DFT results

compound & space group & case & theory & remark & result \\
\hline
hydroxylated SnO$_{2}$(110) surface of rutile carrying 4.7 terminal plus 4.7 bridging OH per nm² & - & N atom (in C2H8NOSn; bonded to H, 2 C and Sn; donating an H bond to O) of the adsorbed product of the step (O)2Sn(NMe2)2* + H2O → (O)2Sn(NMe2)(OH)* + HNMe2 (earlier: Sn(NMe2)4 binds at O-H and loses NMe2 as HNMe2, then the grafted group loses NMe2 as HNMe2 to another O-H), adsorbed at an areal density of 0.78/nm² & PBEsol ΔSCF on r2SCAN+rVV10 geometries & its lab check passed, but had no case like this; one NMe2 had taken a further hydrogen beforehand, which the equation doesn't show; the product may have lower forms & N 1s binding energy (referenced to the vacuum level of the adsorbate-free surface, calibrated to one measured line) 405.59 eV \\
acid hydrolysis reaction of SiF$_{3}$-OZr(OH)$_{3}$ with H$_{3}$O⁺ (aqueous Si–O cleavage, Zr silicate cluster model) & - & associative attack at 1 molar etchant, with 3 more water molecules included explicitly & PBE0-D3(BJ)/SMD//B3LYP-D4 & this method missed its lab check; includes the metal's uptake of water; the metal may hold too few waters; forms with a further bridge, which can be much lower, were left out & free energy of the pre-reaction complex with respect to the isolated reactants at 25 °C -38.6 kJ/mol; ΔG at 25 °C from the separated reactants to the first transition state (Si–O bond formation with hydrogen transfer) 2.4 kJ/mol; relative free energy ΔG of the adduct IM1 at 25 °C (separated reactants taken as zero) -26.1 kJ/mol; relative free energy of the second transition structure (H transfer) at 25 °C, with the sum of the isolated reactants set to zero 18.5 kJ/mol; ΔG(IM2) relative to isolated reactants (adduct, T = 25 °C) -10.5 kJ/mol; ΔG(separated reactants → Si-O cleavage TS3) at 25 °C 9.6 kJ/mol \\
Ta(110) (clean) & - & band of the bend of CH bonded to two C and two Ta (mixed with the C-C stretch of CH bonded to two C and two Ta; the 6th highest in wavenumber of 9 such; 3 modes per cell) at the reacting site after the step RuCp2 → Ru(C5H5)* + C5H5*, A$_{cell}$ = 1.2 nm² & r2SCAN+rVV10 & not checked against measurements; the product may have lower forms & out-of-plane IR intensity per cell 3.0 km/mol \\
amorphous In-Zn-O with In:Zn = 5:1 & - & O atom (bonded to 1 In and 3 Zn at 1.94 to 2.10 Å), melt-quench model no. 6, without defects & r2SCAN with semicore states & such values missed their lab check; a learned potential made the glass & C_Q(¹⁷O) 1.45 MHz \\
LaAlO$_{3}$ (amorphous) & - & reaction La-O + H2 → La-H + H-O of one molecule with one La-O bond, at the bond with the lowest-energy activated complex found & r2SCAN+rVV10 & barely checked against measurements; a learned potential made the glass; probably about 0.2 eV too low, to judge by coupled cluster on molecules; the search is unsure in glasses with a metal; the attacked bond doesn't fully break & reaction barrier measured from the molecule's most stable state beside the bond 0.30 eV \\
hydroxylated α-cristobalite SiO$_{2}$(101) (single silanols, 4.9 OH/nm²) & - & band of the rock of CH2 bonded to two C (the 4th highest in wavenumber of 5 such; one mode per cell) at the reacting site after the step O-H* + Ir(EtCp)(cod) → O-Ir(cod)* + EtCpH (cod = 1,5-cyclooctadiene), A$_{cell}$ = 1.6 nm² & DFT (PBEsol) & not checked against measurements; another conformer than in r2SCAN+rVV10; the product may have lower forms & out-of-plane IR intensity per cell 0.0 km/mol \\
solid Lu(C13H28N3)3 (C13H28N3 has SMILES CC(C)N=C([N-]C(C)C)N(C(C)C)C(C)C) & - & molecular solid, space group: P21/c, formula units per primitive cell: 4, packing: hypothetical, from the Ce analog & rev-vdW-DF2 & this method missed its lab check on differences between like compounds; this functional's sublimation energies depend on the pseudopotentials & electronic sublimation energy (no vibrational corrections) 180.3 kJ/mol; sublimation enthalpy at 298 K, estimated as the static lattice energy magnitude minus 2RT 175.3 kJ/mol; negative of the intermolecular contribution to the lattice energy (−U$_{inter}$) 187.9 kJ/mol; monomer relaxation energy E(optimized) − E(crystal geometry) -7.7 kJ/mol \\
Hf on Si's site near the interface of pseudomorphic Si0.75Ge0.25 on Si(001) & - & 2.0 Å into the Si from interface 1, at a site bonded to 4 Si, Fermi level at the VBM of Si0.75Ge0.25, against hcp Hf and Si & HISS & one site in one model; a hybrid's energy for a metal is a doubtful reference; not checked against measurements & ΔE$_{f}$, charge state 0 2.51 eV \\
reaction Ni(iPr-amd)2(g) + 3 Al(N(CH3)2)3(g) → NiAl3(s) + HiPr-amd(g) + CH3CHCH2(g) + 9 CH3NCH2(g) + CH3CCH(g) + CH3CN(g) + 9/2 H2(g) + NH3(g) & - & HiPr-amd: N,N'-diisopropylacetamidine, iPr-amd: N,N'-diisopropylacetamidinate & ωB97M-V with measured sublimation enthalpies and rev-vdW-DF2's formation energy of the solid & this method missed its lab check & reaction enthalpy at 298 K 13.29 eV \\
Ti$_{2}$CN & I4$_{1}$/amd & Na substituting for Ti, chemically ordered alloy & r2SCAN meta-GGA & not checked against measurements & solution energy of Na relative to bulk Na and bulk Ti 4.79 eV \\
amorphous In-Ga-Zn-O (In:Ga:Zn = 10:1:1) & - & O atom (bonded to 4 In; 3.59 Å from the defect) at an O vacancy (charge +2; the missing O was bonded to 2 In and 1 Ga; nearest metals Ga at 1.3 Å, In at 2.4 Å, In at 2.5 Å, Zn at 2.9 Å and In at 3.3 Å) & r2SCAN meta-GGA & not checked against measurements; a learned potential made the glass; includes a lasting rearrangement of the glass; without the cell's charged background, about 0.2 eV higher per unit of positive charge; with the core hole its sign may differ & O 1s XPS binding energy shift (initial-state approximation) referenced to the mean of all O sites in the defect-free film -0.10 eV; initial-state oxygen 1s core-electron binding energy minus that of the same atom without the defect -0.44 eV \\
HfF$_{4}$ + (CH$_{3}$)$_{3}$CNH$_{2}$ → Hf((CH$_{3}$)$_{3}$CNH)F$_{3}$ + HF (protonolysis, gas phase) & - & - & collision-limit rate theory on PW6B95-D3(BJ)//ωB97X-D3(BJ) & the same calculation in ωB97M-V missed its lab check on rates; no saddle was found, and the real rate may be far lower & log10 of an upper limit on the rate constant (cm³ molecule⁻¹ s⁻¹) at 100 °C in the high-pressure limit -23.3; log10 of an upper limit on the rate constant (cm³ molecule⁻¹ s⁻¹) at 200 °C in the high-pressure limit -20.6; log10 of an upper limit on the rate constant (cm³ molecule⁻¹ s⁻¹) at 300 °C in the high-pressure limit -18.8; log10 of an upper limit on the rate constant (cm³ molecule⁻¹ s⁻¹) at 400 °C in the high-pressure limit -17.5 \\
single layer of MoS$_{2}$ & - & one impact of a neutral 50 eV Ar atom, polar angle of incidence 75°, impact parameters of 1.74 Å and 1.81 Å with respect to two first-layer S atoms, surface temperature 0 K, depth counted downward from the top host atom & r2SCAN molecular dynamics & one trajectory, not a mean & projectile–nearest-atom separation at 125.6 fs 3.99 Å \\
amorphous In-Ga-Zn-O (In:Ga:Zn = 4:2:3) & - & O atom (neighbours Ga at 1.83 Å (which has 4 O), Zn at 1.96 Å (4 O), In at 2.10 Å (5 O)), non-defective cell, melt-quench realization 6, spectrum broadened by 1 eV, photon energies calibrated using the experimental ZnO peak & r2SCAN with a full core hole & such values missed their lab check; a learned potential made the glass & onset energy of the oxygen K-edge NEXAFS spectrum at the 0.25 Mb level 532.01 eV; center of mass of the O K-edge XAS spectrum between 528 and 548 eV 538.48 eV; O K-edge XAS peak position (1st of 4 peaks) 535.0 eV; energy position of oxygen K-edge XANES peak 2 of 4 538.4 eV; O K-edge XANES peak position (peak 3 of 4) 541.1 eV; O K-edge NEXAFS peak position (4th of 4) 545.5 eV \\
C & Fd$\bar{3}$m & substitutional Mo dopant, charge 0, spin 1, about Td symmetry, nucleus: C with 4 C at 1.54 Å, 3.57 Å from the atom with the most spin, mean of 6 alike & r2SCAN on HSE06 geometries & - & site spin magnetisation (Voronoi-cell integration) 0.000 electrons \\
wurtzite ZnO & - & N–Na defect pair (N$_{O}$–Na$_{Zn}$), charge +2, spin 1, about C1 symmetry, nucleus: Zn with 3 O at 1.93 Å and 1 N at 2.08 Å, 2.08 Å from the atom with the most spin & DD-PBE0 on HSE06 geometries & - & eQV_zz/h (⁶⁷Zn) 31.1 MHz; site spin magnetisation (Voronoi-cell integration) 0.052 electrons \\
gaseous PtCl2(tmeda) & - & name: dichloro(tetramethylethylenediamine)platinum & ωB97X-D3(BJ) & - & Pt partial atomic charge (Hirshfeld) 0.22 e; Hirshfeld charge per Cl atom -0.34 e; Hirshfeld charge on the tetramethylethylenediamine ligand 0.46 e \\
polar orthorhombic Hf$_{0.5}$Zr$_{0.5}$O$_{2}$ (space group Pca2_1) with 12.5% of the cations replaced by Ta and 6.25% of the anions replaced by N & - & no applied stress, random alloy modelled by one Hf$_{14}$Zr$_{14}$Ta$_{4}$O$_{60}$N$_{4}$ SQS, single-domain, axis convention: 1 the longest axis, 3 parallel to P on the fluorite-referenced branch & DFT (PBEsol) & not checked against measurements & piezoelectric charge coefficient (d33) -1.3 pm/V; piezoelectric charge coefficient (d31) -3.2 pm/V; piezoelectric charge coefficient (d32) -2.3 pm/V; piezoelectric charge coefficient (d15) -3.8 pm/V; piezoelectric charge coefficient (d24) 8.9 pm/V; clamped-film piezoelectric coefficient d33,f along c -3.09 pm/V \\
w-AlN & - & Ge–Ge defect pair (Ge$_{Al}$–Ge$_{Al}$), charge -1, spin 1/2, about Cs symmetry, nucleus: Ge with 4 N at 1.88 to 2.01 Å, part of the defect and with the most spin & PBEsol on HSE06 geometries & this charge is never the stable one & nuclear quadrupole coupling constant C$_{Q}$ of ⁷³Ge -29.4 MHz; site spin magnetisation (Voronoi-cell integration) 0.253 electrons \\
amorphous In-Ga-O with In:Ga = 1:2 & - & O atom (bonded to 3 Ga; 2.57 Å from the defect) at an O vacancy (charge +2; the missing O was bonded to 2 Ga; nearest metals Ga at 1.9 Å, Ga at 2.7 Å, Ga at 2.8 Å, In at 2.8 Å and Ga at 3.1 Å) & LAK on r2SCAN geometries & such values missed their lab check; a learned potential made the glass & C_Q(¹⁷O) 6.28 MHz \\
decomposition of adsorbed MoOCl$_{4}$ to adsorbed MoCl$_{4}$ and adsorbed O on silicon-terminated tetragonal MoSi$_{2}$(112) with 16.9 extra silicon atoms preadsorbed per square nanometer & - & lateral cell area: 1.24 nm² & r2SCAN+rVV10//rev-vdW-DF2 & the same calculation in rev-vdW-DF2 missed its lab check on clean surfaces' barriers; the layer has a lower arrangement that the search missed; the surface itself rearranges; counts from the reactant's rearranged layer; only an estimate, as no saddle converged; the clean surface's value is doubtful & transition-state destabilization relative to the clean surface, both energies referenced to the gas (positive = less stable) -0.11 eV \\
a-In$_{2}$O$_{3}$ & - & In atom (bonded to 5 O; to 6 O without the defect; 2.34 Å from the defect) at interstitial H (charge -1; as a hydroxyl; nearest metals In at 2.3 Å, In at 2.6 Å, In at 2.7 Å, In at 2.9 Å and In at 3.0 Å) & HSE06 on r2SCAN geometries & such values missed their lab check, which had only other elements; a learned potential made the glass; metals trap two of the electrons, and in HSE06 such forms are almost never as stable as charge +1; includes a lasting rearrangement of the glass; the sign means little, as η is near 1 & quadrupole coupling constant C_Q of ¹¹⁵In 163 MHz \\
the reaction SiHCl3* → SiHCl2* + Cl* on Si-terminated Mo3Si(110) precovered with 5.9 I per nm² & - & 1.35 nm² cell & rev-vdW-DF2 & this method missed its lab check on clean surfaces' barriers; the layer rearranges into a higher form than its reference, and a lower one may exist; only an estimate, as no saddle converged & activation barrier relative to the adsorbed reactant 1.93 eV; transition-state energy relative to the gas-phase reactant 1.63 eV \\
single interstitial Mo atom in a-MgAl$_{2}$O$_{4}$ & - & in charge state +3, mean value across supercells & HSE06 on r2SCAN geometries & not checked against measurements; a learned potential made the glass & activation barrier for moving 10 Å from the ground-state site 3.18 eV \\